Simulation summary

Task: estimate the RPA@r2SCAN result for VP (I41md, tetragonal).
Answer: energy of formation -0.85 eV/atom
When VP (P63/mmc) is measured, the formation enthalpy is -255.2 kJ/mol (298 K, relative to red phosphorus).

Q: What does HSE06 hybrid DFT give for Ti5Ag3 (P-4m2, tetragonal) (remark: doubtful: it includes the strain energy of another functional's geometry)?
A: The energy of formation is 0.11 eV/atom.

Q: What does PET-OMat-S (machine-learned potential) give for YHfPt4Zn2 (P-6m2)?
A: The energy of formation is -0.93 eV/atom.

Q: What does DFT (PBEsol) give for Sr2AgCd (Amm2)?
A: The energy of formation is -0.28 eV/atom.